Crystal	Space group	System	Functional	Remark	Mean electron effective mass [electron masses]
CaMgPb<sub>2</sub>P<sub>4</sub>	I-4	-	DFT-r2SCAN	-	0.15
BaClI	C2/m	-	vdW-DF2	-	0.35
VNO<sub>2</sub>Cl<sub>6</sub>	Cmmm	-	LDA+U	doubtful	3.75
Cd<sub>2</sub>Al<sub>2</sub>Se<sub>3</sub>Te<sub>2</sub>	P-3m1	-	MGGAC	-	0.38
C<sub>7</sub>Br<sub>5</sub>N	Pc	-	r2SCAN+D3(BJ)	doubtful	1.76
FeNb<sub>2</sub>S<sub>6</sub>	Cm	-0.8% axial strain in the [010] direction	DFT (LDA)	doubtful	0.50
YAP (YAlO<sub>3</sub>)	-	ε<sub>biax</sub> = +3% in the (100) plane, all other strains zero	LAK	-	1.76
BiTlSeTe	P-6m2	-	DFT-r2SCAN	doubtful	0.19
ordered BaS<sub>0.2</sub>Se<sub>0.8</sub>	Immm	-	MGGAC	doubtful	0.43
Lu6TeO12	R-3	on the lattice of Sc6TeO12	DFT-PBEsol	-	0.77
Cs<sub>2</sub>RbIrO<sub>6</sub>	Fm-3m	-	TASK	-	1.68
chalcopyrite-type ZnGeP<sub>2</sub>	-	-	DFT-HSE06	-	0.33